Computed values

* orthorhombic platinum monosilicide: PBE Debye temperature (elastic) 318.4 K
* RbYOSe in No. 25, at the lattice parameters of RbLaOSe: PBEsol Debye temperature (elastic) 220.7 K
* bcc elemental iron: PBEsol Debye temperature (elastic) 526.2 K [measured: Debye temperature 453 K (calorimetric, fit to whole heat capacity curve)]
* lithium scandium oxide in No. 166: SevenNet-l3i5 (machine-learned potential) Debye temperature (elastic) 627.6 K
* In3P2As in No. 44: GFN1-xTB (tight binding) Debye temperature (elastic) 227.6 K
* Ag2ClI in No. 166: GFN1-xTB (tight binding) Debye temperature (elastic) 161.5 K
* Mg3SeTe2 in No. 156: PBEsol Debye temperature (elastic) 197.7 K
* GeSn3O8 in No. 115: PBE Debye temperature (elastic) 418.1 K
* Hg2SSe in R-3m: LDA Debye temperature (elastic) 196.3 K
* InGaAl4N6 in No. 8: PET-OMAD-S+D3(BJ) (machine-learned potential) Debye temperature (elastic) 667.2 K
* AgLiS in No. 62: PET-OMAD-S (machine-learned potential) Debye temperature (elastic) 204.9 K
* Ti2PbSnO6 in No. 148: PBE Debye temperature (elastic) 334.4 K
* Ga8P3As3Sb2 in Pm: GFN1-xTB (tight binding) Debye temperature (elastic) 285.1 K
* Al3NPAs in No. 44: PET-MAD-S 1.6 (machine-learned potential) Debye temperature (elastic) 551.9 K
* Cd2Hg2ZnTe5 in No. 44: LDA Debye temperature (elastic) 155.3 K
* SiGe in No. 187: optB88-vdW Debye temperature (elastic) 448.3 K
* GaAlBP3 in C2221: MACE-MPA-0 (machine-learned potential) Debye temperature (elastic) 477.6 K
* Ga4P3Sb in No. 38: GFN1-xTB (tight binding) Debye temperature (elastic) 320.6 K
* PbTaAsO6 in No. 149: r2SCAN Debye temperature (elastic) 357.0 K
* M-type LuTaO4 in C2/c: PBE Debye temperature (elastic) 389.6 K
* SnSi5 in No. 10: GFN1-xTB (tight binding) Debye temperature (elastic) 408.6 K
* Ge2BiSbTe5 in No. 1, P1-ordered, unlike-pair fraction 67%: PET-MAD-S 1.6 (machine-learned potential) Debye temperature (elastic) 163.2 K
* BaSrZr2O6 in No. 25: PBE Debye temperature (elastic) 507.8 K
* InAlPSb in No. 25, at the lattice parameters of InGaPSb: PBEsol Debye temperature (elastic) 281.8 K
* HgMgSeTe in No. 123: LDA Debye temperature (elastic) 230.8 K
* Sc2LuAlO6 in No. 187: PBEsol Debye temperature (elastic) 511.3 K
* In2GaAs3 in No. 8: MACE-MPA-0 (machine-learned potential) Debye temperature (elastic) 238.4 K
* Al4P3As in No. 8: MACE-MPA-0 (machine-learned potential) Debye temperature (elastic) 477.9 K
* Zr3GeO8 in No. 65, at the lattice parameters of Sn3GeO8: PBE Debye temperature (elastic) 618.0 K
* nickel monogermanide in No. 194: PET-OMat-S (machine-learned potential) Debye temperature (elastic) 267.5 K
* MgCdZn2S4 in No. 156: PBEsol Debye temperature (elastic) 297.8 K
* L12 Co3Pt: PBEsol Debye temperature (elastic) 427.8 K